According to r2SCAN (VASP, on a learned potential's structure, cutoff ev: 450, mesh ang: 32, semicore: True), a Σ13(134) grain boundary in rhodium with fluorine segregated to interstitial site 2 has a mean segregation energy ΔE_seg per point defect of -2.42 eV. At the r2SCAN level, a Σ7(123) grain boundary in Mo, second form, with C for its tight atom shows a mean segregation energy ΔE_seg per point defect of -2.96 eV and an excess volume ΔV/A of 0.321 Å. At the r2SCAN level, a Σ3(111) grain boundary in Cu, second form, with C in hole 1, in a 6-fold cell shows a mean segregation energy ΔE_seg per point defect of -0.301 eV, a γ_GB of -0.0585 J m-2, an excess volume ΔV/A of 0.116 Å and an area-specific resistance of 0.433 fΩ m². According to r2SCAN (CP2K, on a learned potential's structure, f shell: True, mesh ang: 36, transmission mesh ang: 200), Cu Σ5(310) GB + V_Cu (tight site) has an area-specific resistance of 0.163 fΩ m². According to r2SCAN (CP2K, on a learned potential's structure, mesh ang: 28, transmission mesh ang: 130), a Σ5(210) GB in Ir with interstitial B at site 1 has an area-specific resistance of 0.505 fΩ m². According to RPA (GPAW, k points: 16), an O adlayer on a monolayer Ni film on Cu(111) under an imposed strain of -1% has an oxygen adsorption energy (θ = 1/4 ML) of -2.16 eV. According to r2SCAN, B in a void of the film (site 1, with 1 Co and 3 Si as neighbours) at a contact of amorphous Co0.50Si0.50 on Si, sample 1 has a dopant-induced volume change of 3.81 Å^3, an energy change remaining after removal of the dopant of 0.0011 eV and a magnitude of the residual volume change ΔV_res after dopant removal of 0.38 Å^3. At the the mean of r2SCAN and BEEF-vdW level, oxygen on Ir(111) (remark: may be unconverged) shows a Δφ(θ = 1/4 ML) of 0.24 eV. According to r2SCAN (CP2K, on a learned potential's structure, mesh ang: 28, transmission mesh ang: 130), a Σ17(223) Cu GB (variant 2) with S_Cu at the site of large atomic volume has an area-specific resistance of 0.548 fΩ m². At the r2SCAN (VASP, relaxed, k points: 4) level, the P_Si defect coordinated to 1 Co and 4 Si at site 2 in plane 2 of Si/a-Co0.50Si0.50 junction sample 1 shows a bulk-to-site segregation energy of -0.78 eV, an electron SBH shift of -0.120 eV and a dopant-induced volume change of -2.20 Å^3. According to ωB97M-V (PySCF), the SiH2 + H3Si–OH insertion reaction has a dissociation energy of the complex back to reactants of 62.57 kJ mol⁻¹. According to r2SCAN (our DFT code, on VASP's structure, spin orbit: False), the Sn_Si defect coordinated to 2 Ti and 2 Si at site 2 in plane 1 of Si/a-Ti0.50Si0.50 junction sample 10 has a bulk-to-site segregation energy of -0.75 eV and an electron SBH shift of 0.002 eV. At the HSE06 (VASP, on relaxed structures, arrangements: 3, test path: True) level, Si diffusion at the SiO2/Si(111) interface via the O–Si⁴⁺–O path (model A, hop around site 16, ∠Si–O–Si = 139° and 152°) shows a migration energy of 2.35 eV. At the r2SCAN (VASP, unrelaxed) level, wide sample 9 of the Si/amorphous Ti0.50Si0.50 interface with Al in place of Si at site 5 of layer 1 (surrounded by 2 Ti and 3 Si) shows a bulk-to-site segregation energy of -1.05 eV and an electron SBH shift of 0.071 eV. According to PET-MAD (a learned potential), Σ9(114) Mo with S_Mo at the tight GB site has a mean segregation energy ΔE_seg per point defect of -2.24 eV, a γ_GB of 0.15 J m-2 and an excess volume ΔV/A of 0.596 Å. According to r2SCAN (our DFT code, on a learned potential's structure, coarse mesh), a Σ13(320) grain boundary in Ir with Cl for its roomy atom has a mean segregation energy ΔE_seg per point defect of -3.37 eV. According to HSE06+SOC, a-Ti0.33Si0.67/Si (contact sample 4, dopant: B_Si, plane 5, site 4, NN: 4 Si) has a bulk-to-site segregation energy of -0.18 eV and an electron SBH shift of 1.293 eV. According to r2SCAN (our DFT code, on VASP's structure), Sb for Si in plane 3 (site 2, with 2 Ge and 2 Si as neighbours) at a contact of amorphous Ti0.50(Si,Ge)0.50 on Si0.5Ge0.5, sample 12 has a bulk-to-site segregation energy of -0.83 eV and an electron SBH shift of -0.850 eV. According to r2SCAN (VASP, free layers: 2, k points: 12, layers: 4), an O adlayer on a monolayer Re film on Ir(111) under an imposed strain of +2% has an oxygen adsorption energy (θ = 1/4 ML) of -3.69 eV and a Δφ(θ = 1/4 ML) of -0.10 eV. According to r2SCAN (our DFT code, four layers), an O adlayer on a monolayer Ti film atop Ir on Pt(111) under an imposed strain of +0.6% has an oxygen adsorption energy (θ = 1/4 ML) of -7.02 eV. According to HSE06, H hopping along P(for O)-Si⁴⁺-O in amorphous SiO2, model B (around 40: Si-O-Si 129° and 131°) has an energy difference for the hop (final minus initial) of 1.84 eV. According to HSE06+SOC, B in a void on the film side of the a-Ti0.50(Si,Ge)0.50/Si0.5Ge0.5 interface (sample 3, site 3, coordinated by 3 Ti, 3 Ge and 1 Si) has a bulk-to-site segregation energy of -1.35 eV and an electron SBH shift of 0.112 eV. At the r2SCAN level, the a-Ti0.33Si0.67/Si interface (sample 4) with C in a cavity of the amorphous film (site 1, no adjacent atoms) shows a dopant-induced volume change of -4.27 Å^3, an energy change remaining after removal of the dopant of 0.00065 eV and a magnitude of the residual volume change ΔV_res after dopant removal of 0.14 Å^3. At the r2SCAN (VASP, relaxed, cutoff ev: 420, datasets: semicore) level, the As-doped a-Ti0.50Si0.50/Si contact (sample 6, dopant on Si site 11 in the film, coordination 5 Ti + 2 Si) shows a bulk-to-site segregation energy of -0.18 eV, an electron SBH shift of -0.001 eV and a dopant-induced volume change of 1.90 Å^3.